DFT results

We ran r2SCAN on HSE06 geometries on Ge on C's site next to a vacancy of C in C (space group Fd-3m) (charge +1, spin 1/2, about C2h symmetry, nucleus: C with 4 C at 1.53 to 1.54 Å, 4.46 Å from the atom with the most spin, mean of 4 alike) and found that its spin density integrated over the atom's Voronoi cell is 0.005 electrons.
When Y incorporated on the Hf sublattice next to Sc incorporated on the Hf sublattice (YHf–ScHf) in ordered Hf0.5Zr0.5O2 (space group Pc) (polar orthorhombic phase, Hf and Zr in alternate (001) planes, charge -1, spin 1/2, about C1 symmetry, nucleus: Hf with 7 O at 2.08 to 2.23 Å, 3.58 Å from the atom with the most spin) is calculated with r2SCAN on HSE06 geometries (remark: this charge is never the stable one), the spin density integrated over the atom's Voronoi cell is -0.005 electrons.
We ran DD-PBE0 on HSE06 geometries on Al on Hf's site next to interstitial Cu in monoclinic HfO2 (space group P21/c) (charge +1, spin 1/2, about C1 symmetry, nucleus: Hf with 7 O at 2.07 to 2.22 Å and 1 Cu at 2.69 Å, 2.69 Å from the atom with the most spin) and found that its spin density integrated over the atom's Voronoi cell is -0.005 electrons.
We ran r2SCAN on HSE06 geometries on Au incorporated on the Si sublattice (AuSi) in zinc-blende Si0.5Ge0.5 (an ordered alloy, charge +1, spin 1, about C1 symmetry, nucleus: Ge with 3 Si at 2.38 to 2.42 Å and 1 Au at 2.50 Å, 2.5 Å from the atom with the most spin) (remark: the ground state is unsure) and found that its spin density integrated over the atom's Voronoi cell is 0.174 electrons.
When a H interstitial defect next to O incorporated on the P sublattice (H(i)–O(P)) in zinc-blende gallium(III) phosphide (space group F-43m) (charge +1, spin 1/2, about Cs symmetry, nucleus: P with 4 Ga at 2.33 to 2.36 Å, 2.33 Å from the atom with the most spin, mean of 2 alike) is calculated with r2SCAN on HSE06 geometries (remark: this charge is never the stable one), the spin density integrated over the atom's Voronoi cell is 0.051 electrons.
When Mg incorporated on the Si sublattice next to B incorporated on the Si sublattice (MgSi–BSi) in 4H-carborundum (4H polytype, charge 0, spin 3/2, on the quasi-cubic site of Si and the quasi-cubic site of Si, about C1 symmetry, nucleus: Si with 4 C at 1.85 to 1.88 Å, 5.08 Å from the atom with the most spin) is calculated with DD-PBE0 on HSE06 geometries (remark: the ground state is unsure), the spin density integrated over the atom's Voronoi cell is 0.003 electrons.
When Co incorporated on the La sublattice (CoLa) in hexagonal lanthanum(III) oxide (space group P-3m1) (charge +2, spin 3, about Cs symmetry, nucleus: La with 7 O at 2.32 to 2.77 Å, 3.38 Å from the atom with the most spin, mean of 2 alike) is calculated with HSE06 (remark: a lower, rearranged state exists), the spin density integrated over the atom's Voronoi cell is -0.001 electrons, the local s-channel spin population (PAW-sphere projection) is 0.001 electrons, the net p-electron spin within the atom's projector augmented-wave sphere is 0.003 electrons and the atomic d spin population ρ_d (PAW sphere) is -0.004 electrons.
We ran DD-PBE0 on HSE06 geometries on an O self-interstitial next to Hf incorporated on the In sublattice (O(i)–Hf(In)) in bixbyite indium sesquioxide (space group Ia-3) (charge 0, spin 1/2, on the In site with 6 O at a mean 2.19 Å, about C1 symmetry, nucleus: In with 6 O at 2.12 to 2.27 Å, 2.58 Å from the atom with the most spin) (remark: this charge is never the stable one) and found that its spin density integrated over the atom's Voronoi cell is 0.003 electrons.
We ran r2SCAN on HSE06 geometries on Mn incorporated on the Ga sublattice next to Al incorporated on the Ga sublattice (MnGa–AlGa) in α-gallium(III) nitride (charge 0, spin 2, about Cs symmetry, nucleus: Mn with 4 N at 1.95 to 2.02 Å, part of the defect and with the most spin) and found that its spin density integrated over the atom's Voronoi cell is 3.724 electrons.
When Zr incorporated on the Si sublattice next to S incorporated on the O sublattice (ZrSi–SO) in alpha-quartz silicon dioxide (space group P3221) (charge +1, spin 1/2, about C1 symmetry, nucleus: Si with 3 O at 1.60 Å and 1 S at 2.13 Å, 2.13 Å from the atom with the most spin) is calculated with HSE06, the spin density integrated over the atom's Voronoi cell is 0.008 electrons, the local s-channel spin population (PAW-sphere projection) is -0.003 electrons, the net p-electron spin within the atom's projector augmented-wave sphere is -0.005 electrons and the atomic d spin population ρ_d (PAW sphere) is 0.002 electrons.
When substitutional Se next to substitutional Bi (SeSi–BiSi) in c-elemental silicon (charge 0, spin 1/2, about C3v symmetry, nucleus: Si with 4 Si at 2.36 to 2.37 Å, 5.81 Å from the atom with the most spin, mean of 6 alike) is calculated with r2SCAN on HSE06 geometries (remark: probably depends on the cell's size), the spin density integrated over the atom's Voronoi cell is 0.008 electrons.
When vanadium (V, which isn't a vacancy) on Ga's site in zinc-blende GaAs (space group F-43m) (charge 0, spin 1, about Td symmetry, nucleus: Ga with 4 As at 2.45 to 2.46 Å, 4.02 Å from the atom with the most spin, mean of 12 alike) is calculated with HSE06, the spin density integrated over the atom's Voronoi cell is 0.005 electrons, the local s-channel spin population (PAW-sphere projection) is 0.003 electrons, the net p-electron spin within the atom's projector augmented-wave sphere is 0.004 electrons and the atomic d spin population ρ_d (PAW sphere) is -0.001 electrons.
We ran DD-PBE0 on HSE06 geometries on an In monovacancy next to Si incorporated on the In sublattice (VIn–SiIn) in zinc-blende indium(III) phosphide (charge -1, spin 1/2, about C1 symmetry, nucleus: In with 4 P at 2.54 to 2.61 Å, 2.55 Å from the atom with the most spin) and found that its spin density integrated over the atom's Voronoi cell is 0.006 electrons.
When Ta incorporated on the Zr sublattice next to Sc incorporated on the Zr sublattice (TaZr–ScZr) in monoclinic zirconium oxide (charge -1, spin 1/2, about C1 symmetry, nucleus: Sc with 7 O at 2.07 to 2.36 Å, part of the defect, 3.27 Å from the atom with the most spin) is calculated with PBEsol on HSE06 geometries, the spin density integrated over the atom's Voronoi cell is 0.004 electrons.
We ran r2SCAN on HSE06 geometries on interstitial Ni in α-Al2O3 (space group R-3c) (charge +1, spin 1/2, about Ci symmetry, nucleus: Ni with 6 O at 2.01 to 2.13 Å and 2 Al at 2.18 Å, part of the defect and with the most spin) and found that its spin density integrated over the atom's Voronoi cell is 0.882 electrons.
When the Bi–vacancy pair (E center) (VGe–BiGe) in germanium-I (at the measured lattice, charge 0, spin 1/2, about Cs symmetry, nucleus: Ge with 4 Ge at 2.45 to 2.48 Å, 4.2 Å from the atom with the most spin, mean of 2 alike) is calculated with DD-PBE0 on HSE06 geometries (remark: probably depends on the cell's size; sensitive to the k-mesh), the spin density integrated over the atom's Voronoi cell is 0.019 electrons.
We ran DD-PBE0 on HSE06 geometries on Sc incorporated on the Hf sublattice (ScHf) in hafnium orthosilicate (space group I41/amd) (charge +1, spin 1, about C1 symmetry, nucleus: Si with 4 O at 1.60 to 1.67 Å, 3.28 Å from the atom with the most spin) (remark: a lower, rearranged state exists) and found that its spin density integrated over the atom's Voronoi cell is -0.010 electrons.
When an O monovacancy next to Ga incorporated on the Sn sublattice (VO–GaSn) in rutile stannic oxide (charge +2, spin 1/2, about Cs symmetry, nucleus: Sn with 6 O at 2.05 to 2.11 Å, 4.7 Å from the atom with the most spin, mean of 2 alike) is calculated with PBEsol on HSE06 geometries, the spin density integrated over the atom's Voronoi cell is 0.000 electrons.
When vanadium incorporated on the Al sublattice in wurtzite aluminium nitride (space group P63mc) (charge -1, spin 3/2, about C1 symmetry, nucleus: Al with 4 N at 1.86 to 1.91 Å, 3.03 Å from the atom with the most spin) is calculated with r2SCAN on HSE06 geometries, the spin density integrated over the atom's Voronoi cell is 0.007 electrons.
When Li incorporated on the Ga sublattice next to Al incorporated on the Ga sublattice (LiGa–AlGa) in β-gallia (charge +1, spin 3/2, on the Ga site with 4 O at a mean 1.84 Å and the Ga site with 6 O at a mean 2.00 Å, about C1 symmetry, nucleus: Al with 6 O at 1.87 to 2.02 Å, part of the defect, 1.94 Å from the atom with the most spin) is calculated with PBEsol on HSE06 geometries (remark: the ground state is unsure), the spin density integrated over the atom's Voronoi cell is -0.006 electrons.
When Hf incorporated on the Y sublattice next to F incorporated on the O sublattice (HfY–FO) in cubic yttrium(III) oxide (space group Ia-3) (charge -2, spin 1, on the Y site with 6 O at a mean 2.28 Å, about C1 symmetry, nucleus: Y with 5 O at 2.23 to 2.38 Å, with the most spin) is calculated with r2SCAN on HSE06 geometries, the spin density integrated over the atom's Voronoi cell is 0.223 electrons.